Within MACE-MPA-0 (machine-learned potential), Pd₃ScYMg (space group I4/mmm) is found to have a GH of 28.55 GPa, a Hill-averaged Young's modulus of 77.41 GPa, a largest normal-mode wavenumber at the simulation cell's Brillouin-zone center of 264.5 1/cm, a MgSc₂Pd₃–MgY₂Pd₃ mixing energy (P4/mmm endmembers as reference) of 15.49 meV atom⁻¹, a ν (Hill average) of 0.355 and a speed of sound (longitudinal, polycrystalline) of 4.257 km/s.

Within SevenNet-l3i5 (machine-learned potential), Al₅NiRh₆ (space group Cmmm) is found to have a lowest q = 0 optical phonon frequency ν_opt (minus sign if imaginary) of 97.92 1/cm.

Within PBEsol, the Pd_Se× defect (3-fold site) in a sheet of Pd₂Se₃ (20-atom cell) (remark: doubtful) is found to have an EA of 4.56 eV.

a (100)-oriented CuScY surface (space group P4/nmm) (11.1 Å film) was studied in r2SCAN+SOC (remark: doubtful: it includes the strain energy of another functional's geometry), where its surface energy equals 1.27 J/m^2.

Within HISS, the (001) surface of ScBiO3 (space group P21/c) (15.0 Å film) is found to have a calculated band gap Eg of 4.57 eV.

Nb₃Ti₂N₅ (space group C2/m) was studied in PET-MAD-S 1.6 (machine-learned potential), where its GH equals 122.2 GPa, its Hill-averaged Young's modulus equals 319.4 GPa, its ν (Hill average) equals 0.307, its speed of sound (longitudinal, polycrystalline) equals 7.804 km/s, its polycrystalline shear wave velocity equals 4.121 km/s and its Debye temperature ΘD from the average sound velocity equals 631.3 K.

The Cd_Mn defect in Al₆Mn (space group Cmcm) (1 in 6) was studied in r²SCAN, where its DOS within ~0.4 eV of EF equals 0.323 states/eV per atom.

The Ag_Cu× defect in VCu₂AgSe₄ (space group P4̄2m) (32-atom cell) was studied in r²SCAN, where its mean radial shift ⟨Δr⟩ of the defect's first neighbours (negative if inward) equals 0.166 Å and its greatest distance moved by any host atom equals 0.191 Å.

Within HSE06+D3(BJ), a two-dimensional structure of In₂SSeTe (space group Cm) (3 layers) is found to have a DOS within ~0.2 eV of EF of 0.058 states/eV per atom.

The Sn_Ca× defect (next to 2 In, 3 Ir and 8 Sn) in Sn₃InIr₂Ca₂ (space group Cm) (32-atom cell) was studied in r²SCAN, where its mean radial shift ⟨Δr⟩ of the defect's first neighbours (negative if inward) equals -0.023 Å and its greatest distance moved by any host atom equals 0.369 Å.

Within rigid-ion Morse (force field), a (101̄0)-oriented Zn₂Sc₂O₅ surface (space group P3̄m1) (5.5 Å film) is found to have a surface energy of 0.97 J/m^2.

Within PBEsol, the Se_O defect (site 3 of 4) in hexagonal GaYO₃ (space group P6₃cm) (1 in 18) is found to have a substitutional energy of 4.36 eV.

a (010)-oriented NiMgSi surface (space group Pnma) (5.9 Å film) was studied in PBEsol, where its surface energy equals 1.52 J/m^2.

Within r²SCAN, a (110)-oriented Ru₅ZrSc₄ surface (space group P4/mmm) (4.5 Å film) is found to have a surface energy of 2.05 J/m^2.

Within PET-OMat-S+D3(BJ) (machine-learned potential), Ge substituting for Sb (site 5 of 6) in InGaSb2 (space group Pm) (1 in 12) is found to have a substitutional energy of 0.37 eV.

Within MS0, the (101) surface of Ba5CaMg4 (space group P4/mmm) (12.7 Å film) (remark: doubtful: it includes the strain energy of another functional's geometry) is found to have a surface energy of 0.46 J/m^2.